First-principles data

1. Li2Pb2Te3 (space group R-3m): r2SCAN clamped-ion dielectric permittivity ε(∞) 11.70
2. HgXe$_{3}$ (space group P6$_{3}$/mmc): HSE06 calculated smallest direct gap 5.05 eV
3. AlNaO$_{4}$Si (space group P2$_{1}$/c): r2SCAN+rVV10 minimum optical phonon frequency at q = 0 53 cm⁻¹, highest zone-centre vibrational frequency including the LO shift 1184 cm⁻¹
4. NaLiS (sodium lithium sulfide) (space group P2$_{1}$3): vdW-DF3-opt2 calculated electronic band gap 2.8 eV
5. intermetallic LiPdPtBe (space group F-43m): phonons alone in r2SCAN, at 300 K electron mean free path λ at 300 K (r2SCAN) 33.8 nm
6. intermetallic ThAu$_{2}$Al$_{2}$ (space group I4/mmm): r2SCAN heat of formation -0.7 eV/atom
7. Lu$_{2}$N (lutetium nitride) (space group R-3m): r2SCAN (remark: the magnetic order is undecided) magnetic moment per atom 0.0 μB per atom
8. AcCdSnH (actinium cadmium tin hydride) (space group P3m1): HSE06 calculated smallest direct gap 1.18 eV